[optB88-vdW on rev-vdW-DF2 geometries] clean TiO2 anatase (101), ordered monolayer of the carboxylic acid C8H8O2 (R-COOH → RCOO* + H*, R = benzyl, H* on a surface anion), coverage 2.58 molecules nm⁻², 1 per surface cell (remark: this kind of calculation missed its lab check; such changes were mostly too negative): coating-induced vacuum level shift without band bending = -1.29 eV